Simulation summary

Ru3Zn (Imm2)
functional: DFT-LDA
density of states within about 0.2 eV of the Fermi level: 0.998 states/eV per atom
mean Fermi velocity: 3.002 10⁵ m/s

DyAgCu4 (F-43m), under biaxial strain of -2% in the (111) plane
functional: HSE06 hybrid DFT
remark: doubtful: the cells may be in different spin or electronic states, so their differences needn't come from the stated change
density of states within about 0.2 eV of the Fermi level: 0.620 states/eV per atom
spin polarisation near the Fermi level: -40.74 %
largest spin moment on one atom: 4.739 μB

TiIrGa5 (P4/mmm)
functional: r2SCAN meta-GGA
density of states within about 0.2 eV of the Fermi level: 0.428 states/eV per atom

Au4Pd4Ge (I4/mmm)
functional: r2SCAN meta-GGA
density of states within about 0.2 eV of the Fermi level: 0.369 states/eV per atom
shear modulus (Hill average): 30.25 GPa
Young's modulus (Hill average): 85.05 GPa
elastic constant C11: 254.4 GPa
elastic constant C12: 104.7 GPa
elastic constant C13: 125.7 GPa

Zr2PdSi2 (Immm), at 6 GPa
functional: r2SCAN meta-GGA
density of states within about 0.2 eV of the Fermi level: 0.548 states/eV per atom

KLaTa2O6 (Fm-3m)
functional: AM05
density of states within about 0.2 eV of the Fermi level: 0.292 states/eV per atom

β-tungsten monoboride, uniaxial strain ε = +0.8% along [010]
functional: DFT (PBEsol)
density of states within about 0.2 eV of the Fermi level: 0.408 states/eV per atom
mean Fermi velocity: 6.537 10⁵ m/s
energy relative to the unstrained cell: 0.768 meV/atom
uniaxial stress, positive in tension: 2.750 GPa

Au4AgCuAl2 (R-3m), shear strain of +4.5% between the [11-20] and [1-100] directions
functional: DFT-LDA
density of states within about 0.2 eV of the Fermi level: 0.258 states/eV per atom